According to PBE+D3(BJ), Al4ZnMgO8 (F-43m) (remark: doubtful: it includes the strain energy of another functional's geometry) has a mixing enthalpy with respect to Fd-3m MgAl2O4 and Fd-3m ZnAl2O4 of -1.675 meV atom⁻¹.